Calculated properties

thermal atomic layer deposition of iridium on the Ir(211) surface with [Ir(C₂H₄)₂(acac)] followed by O₃ and then H₂, doses: 10 Pa for 2 s then 100 Pa for 10 s then 100 Pa for 10 s, with 5 s purges, acac: acetylacetonate | a mean-field microkinetic model on rev-vdW-DF2 (worse than guessing on published processes) (remark: this model missed its lab check; every site acts as a step edge in the model; the model has no sink for the precursor's carbon, so any that stays limits growth; etching; that may be false, as this functional puts deposition too far uphill; the outcome rests on a by-product's vapour pressure, which is very unsure; etching may be this functional's error) | net growth per cycle of iridium at a deposition temperature of 400 °C: -5.0 atoms/nm²